Computed values

Calculations on an O atom (bonded to 2 Ga and 1 Zn; 2.89 Å from the defect) at interstitial H (charge -1; as H on metal; nearest metals Zn at 1.7 Å, Zn at 1.8 Å, In at 2.2 Å, Zn at 2.5 Å and In at 3.2 Å) in amorphous InGaZnO4 with HSE06 on r2SCAN geometries (remark: such values missed their lab check; a learned potential made the glass; usually not the lowest form at this charge) yield a ¹⁷O C_Q of 3.80 MHz.